First-principles data

With r2SCAN+rVV10, we obtain for C8H8O2 [P-1] an elastic constant C24 of -8.5 GPa, an elastic constant C25 of 3.5 GPa, an elastic constant C26 of -3.3 GPa, an elastic constant C34 of -19.6 GPa, an elastic constant C35 of 8.1 GPa and an elastic constant C36 of -9.9 GPa.